According to HSE06 on r2SCAN geometries, a Zn atom (bonded to 4 O at 1.92 to 2.02 Å) (the lower in coupling of 2 such) in amorphous ternary oxide containing gallium and zinc in a mole ratio of 1 to 5 (sample 5, generated by quenching, no defect introduced) (remark: such values missed their lab check; a learned potential made the glass) has a ⁶⁷Zn NQCC (C_Q) of -21.1 MHz. At the HSE06+D3(BJ) level, an O vacancy near the interface of amorphous SiO<sub>2</sub> on one-layer MoS<sub>2</sub> (within a-SiO<sub>2</sub>, 7.3 Å beyond interface 2, first shell of 2 Si) (remark: one site in one model) shows a M<sub>tot</sub> (spin) for charge state +2 of 0.00 μ_B and a smallest Si-Si interatomic distance across the vacant site (charge state +2) of 4.93 angstrom. At the RPBE//r2SCAN+rVV10 level, the ligand transfer O* + MoF6 → O-MoF5* + F*, which hands F to a top Hf atom (originally bonded to 5 O) on adsorbate-free amorphous HfO<sub>2</sub> (simulation cell with a 1.19 nm² cross-section parallel to the surface) (remark: not checked against measurements; one patch of a glass that a learned potential made) shows a pre-reaction adsorption energy, negative for a bound state of -1.25 eV, a reaction energy from the separated reactants to the product of -1.78 eV and a best-site reaction energy, ΔE<sub>r</sub>, with the separated reactants as the zero of energy of -1.81 eV. At the r2SCAN+rVV10 level, Nb_2 on clean RuAl(110) (lowest-lying isomer found, unreacted with the support) (remark: this method missed its lab check; the program warned about an electronic state; the slab's magnetism may be an artefact) shows an energy released per atom when isolated adatoms aggregate into the cluster (positive if exothermic) of -0.22 eV, a detachment energy of one atom to an isolated adatom of -0.44 eV, an excess energy per atom relative to the bulk metal of 0.65 eV and an energy released per atom on forming the adsorbed cluster from free gas-phase atoms (positive if exothermic) of 6.11 eV. At the HISS level, H interstitial adjacent to the Ga-terminated GaAs(001)/HfO<sub>2</sub> interface (5.4 Å into the GaAs from interface 2, the lower cation-terminated (001) face of GaAs against HfO2, bonded to 1 As + 1 Ga at charge +1, bonded to 1 Ga at charge -1, Fermi level at the VBM of GaAs, against H2 molecules) (remark: one site in one model; its depth differs with its charge; not checked against measurements) shows an E^f (q = -1) of 2.71 eV. According to r2SCAN, an O atom (bonded to 3 In and 1 Ga; 3.25 Å from the defect) at an O vacancy holding one H (charge +1; as H on metal; the missing O was bonded to 2 In and 2 Ga; nearest metals Ga at 2.1 Å, In at 2.2 Å, Ga at 2.4 Å, In at 2.9 Å and In at 3.4 Å) in amorphous ternary oxide containing indium and gallium in a mole ratio of 1 to 1 (remark: such values missed their lab check; a learned potential made the glass; the structure isn't a minimum in HSE06) has a ¹⁷O quadrupolar coupling constant C_Q of 2.72 MHz and an asymmetry η<sub>Q</sub> of the quadrupole coupling tensor of 0.50. At the PBEsol level, the band of the Mo-Cl stretch of Cl bonded to two Co and Mo (one mode per cell) at the reacting site after the step MoCl5 → MoCl4* + Cl* on Co(0001) with no preadsorbed species (cell covering 0.8 square nanometres) (remark: such values missed their lab check in r2SCAN+rVV10; the product may have lower forms) shows a harmonic frequency of 305 cm⁻¹. According to r2SCAN+rVV10, a gain peak (mostly the antisymmetric deformation of CH3 bonded to N) in the infrared difference spectrum (after less before, reacting groups only, field normal to the surface, 20 cm-1 line width) of the step O-HfCl3* + MeNH2 → O-HfCl2(NHMe)* + HCl (earlier: HfCl4 binds at O-H and loses Cl as HCl) on OH-terminated α-cristobalite SiO<sub>2</sub>(101) with 4.9 single Si-OH groups per nm² (cell covering 1.6 square nanometres) (remark: such values missed their lab check in r2SCAN+rVV10; the product may have lower forms) has a harmonic frequency of 1496 cm⁻¹. At the PBE0-D3(BJ) on r2SCAN+rVV10 geometries level, the reaction Si-O + HF → Si-F + H-O of one molecule with one Si-O bond in amorphous-phase CaMgSi<sub>2</sub>O<sub>6</sub> (attack at Si with 4 O nearest neighbors, breaking a typical 1.67 Å bond to O, which has 2 Si and 1 Ca neighbors and bond angles of 88° and 111° with that bond) (remark: a learned potential made the glass) shows a theoretical Γ-point band gap of the cell before the molecule is introduced of 6.69 eV, a theoretical cell bandgap at the Γ point with the molecule adjacent, prior to reaction of 6.67 eV, a theoretical HOMO–LUMO gap of the transition-state cell at Γ of 6.72 eV and a theoretical HOMO–LUMO gap of the product cell at Γ of 6.73 eV. At the PBE0-D3(BJ)//ωB97X-D3(BJ) level, the gas-phase ion-pair formation e⁻ + MgCp2(NH3) → MgCp2⁻ + NH3⁺ + e⁻ (remark: not checked against measurements) shows a 0 K thermochemical threshold energy of 10.63 eV. At the transition-state theory on rev-vdW-DF2//r2SCAN+rVV10 level, the etch step (*Ge)(*GeH)2GeBr + H2O(g) → (*Ge)(*GeH)GeBr(OH) + *GeH2 (H2O breaking the Ge-Ge chain bond) on H/Ge(110) at a coverage of one H on every top-layer Ge atom (computational cell spanning 1.36 nm² in the surface plane) (remark: r2SCAN+rVV10 missed its lab check on barriers) shows a log10(r/s⁻¹) for barrier crossing per vacant site from the gas at 1 Torr and 25 °C of -34.4, a log10(r/s⁻¹) for barrier crossing per vacant site from the gas at 1 Torr and 250 °C of -18.6, a log10(r/s⁻¹) for barrier crossing per vacant site from the gas at 1 Torr and 600 °C of -10.0, a log10 of the rate constant in s⁻¹ for reaction from the adsorbed state at 25 °C of -28.8 and a log10 of the rate constant in s⁻¹ for reaction from the adsorbed state at 250 °C of -11.9. According to r2SCAN on HSE06 geometries, the C-Al pair (C<sub>O</sub>–Al<sub>Zr</sub>) in monoclinic ZrO<sub>2</sub> (charge 0, spin 1/2, on the O site with 3 Zr at a mean 2.09 Å, about C1 symmetry, nucleus: O with 3 Zr at 2.10 to 2.19 Å, 2.76 Å from the atom with the most spin) (remark: this charge is never the stable one) has a C<sub>Q</sub>(¹⁷O) of 0.50 MHz and a Voronoi atomic spin population ρ of 0.037 electrons. At the r2SCAN level, a Tc dopant on a Ti site in tetragonal SrTiO<sub>3</sub> (defect charge of +3) (remark: such values missed their lab check) shows an average initial-state O 1s core-level shift (CLS, binding-energy scale) from pristine bulk for 3 atoms in the shell 1.9 Å from the defect center, lower in value of the shell's 2 environments of 1.16 eV, an average initial-state O 1s core-level shift (CLS, binding-energy scale) from pristine bulk for 3 atoms in the shell 1.9 Å from the defect center, higher in value of the shell's 2 environments of 1.21 eV and an initial-state O 1s core-level binding-energy shift relative to the perfect crystal, averaged over 2 atoms 4.3 Å from the defect center of 0.13 eV. According to HSE06, an Ir dopant on a Be site in bromellite (BeO) (remark: spin-orbit coupling matters here, and is left out; less sure for a partly filled d or f shell; the host's gap may be too narrow) has a (+3/+2) level relative to the valence band maximum of 0.84 eV, a (+3/+2) level's depth below the conduction band minimum of 8.72 eV, a (+2/+1) level relative to the valence band maximum of 2.18 eV, a (+2/+1) level's depth below the conduction band minimum of 7.39 eV, a (+1/0) level relative to the valence band maximum of 3.97 eV and a (+1/0) level's depth below the conduction band minimum of 5.59 eV. At the ωB97M-V/SMD//B3LYP-D4 level, the aqueous cleavage of the Si-H bond of SiH(CH3)2-H (a cluster model of hydrogen-rich SiC or SiCO) by F⁻ (3 further explicit waters, etchant at 1 mol/L, associative path) (remark: this method missed its lab check; the change with temperature is unreliable) shows a ΔG‡(80 °C, largest rise from reactants or any earlier minimum) of 110.6 kJ/mol and a log10 k (Eyring, per bond, k in s⁻¹, 80 °C, 1 M etchant) of -3.5. According to r2SCAN+rVV10, an isolated Al adatom on Rh(111) under 3% biaxial compressive strain (remark: not checked against measurements; the slab's magnetism may be an artefact) has a ΔE<sub>hop</sub>, easy direction of 0.171 eV. At the PBEsol level, the band of the Al-F stretch of F bonded to two Al (mixed with the symmetric Al-F stretch of F bonded to two Al; motion of the slab's own bonds; 20 modes per cell) on fluorinated α-Al2O3(0001), with 15.3 bridging F per nm² (cell covering 1.4 square nanometres) (remark: not checked against measurements; rough, from few k-points) shows a per-cell infrared absorption intensity summed over x and y in the surface plane of 2000 km/mol. At the HISS level, an O vacancy near the interface of HfO2/SiO2 on Si(110) (1.2 Å into the amorphous SiO2 from interface 1, the upper (110) face of Si against SiO2, at a site bonded to 2 Si) (remark: one site in one model; the defect moves or rebonds away from this site; not converged with the cell's size; the same calculation in HSE06 missed its lab check) shows a U_eff = E(q+1) + E(q−1) − 2E(q) at q = +1 of -1.09 eV and a U_eff = E(q+1) + E(q−1) − 2E(q) at q = 0 of 2.73 eV. According to a mean-field microkinetic model on rev-vdW-DF2 (worse than guessing on published processes), thermal ALD of RhSi on Si-terminated MnP-type RhSi(011) (axes b < a < c) from Rh(acac)(CO)2, then SiH2Cl2 (doses: 10 Pa for 2 s then 100 Pa for 10 s, with 5 s purges, acac: acetylacetonate) (remark: this model missed its lab check; growth from the precursor alone may be false; the precursor already loosens a ligand as it lands; the model has no sink for the precursor's carbon, so any that stays limits growth; some by-products' volatility is assumed; rests on which adsorbates are assumed to crowd each other; the precursor may go on decomposing, so the real window may end far lower; the film may be impure; near this end, the cycles swing, perhaps falsely, and their mean is taken) has an ALD window lower temperature limit, 50–400 °C scan of 400 °C. At the rev-vdW-DF2 level, an ordered monolayer of the amine C4H11N (R-NH2 → RNH2*, R = butyl) on bare Ta(110) (5.21 molecules per nm², 2 per cell) shows a number of gauche defects in the tails of 0 per cell, a mean count of surface attachment bonds of 1 per molecule and a bond length ⟨r(N_mol–Ta_surf)⟩ of 2.33 angstrom. According to r2SCAN+rVV10//rev-vdW-DF2, SiH<sub>2</sub>Cl<sub>2</sub>* → SiH<sub>2</sub>Cl* + Cl* on I-precovered, Si-terminated Mo<sub>3</sub>Si(110) (5.9 I/nm²) (1.35 nm² of surface per periodic cell) (remark: the same calculation in rev-vdW-DF2 missed its lab check on clean surfaces' barriers; the saddle has no imaginary mode on a rigid slab; the layer rearranges into a higher form than its reference, and a lower one may exist; DFT didn't follow the whole path) has a reverse barrier height, E<sub>b</sub>,rev, from products at infinite separation on the surface of 0.58 eV. According to r2SCAN+rVV10, the band of the Ga-F stretch of F bonded to Ga and W (mixed with the Zn-O stretch of OH bonded to two Zn; one mode per cell) at the reacting site after the step O-H* + WF6 → O-WF5* + HF on a-InGaZnO<sub>4</sub> terminated by OH at an areal density of 6.9 nm⁻² (cell covering 1.2 square nanometres) (remark: such values missed their lab check in r2SCAN+rVV10; one small patch, and a learned potential made the glass; the product may have lower forms; less sure, as it couples to atoms that were held) has a harmonic frequency of 470 cm⁻¹ and a vibrational wavenumber in the harmonic approximation with hydrogen exchanged for deuterium of 471 cm⁻¹. At the r2SCAN+rVV10 level, a gain peak (mostly the antisymmetric C-H stretch of CH3 bonded to O; the lower in wavenumber of 2 such) in the infrared difference spectrum (after less before, reacting groups only, field normal to the surface, 20 cm-1 line width) of the step Si-H* + SiPh(OMe)3 → Si-SiPh(OMe)2* + MeOH on Si(100)-(2×1) with the dangling bond of each dimer atom saturated by H (cell covering 1.2 square nanometres) (remark: not checked against measurements; the product may have lower forms) shows an IR intensity gain per cell, expressed as a single line of equal peak height of 6.0 km/mol. According to RPBE, a single Mn adatom at a B step (with a triangular microfacet) of Re(0001) (remark: the same calculation in r2SCAN+rVV10 missed its lab check on metal adatoms) has an atomic adsorption energy at the ascending step edge, relative to the free atom (negative if bound) of -3.233 eV.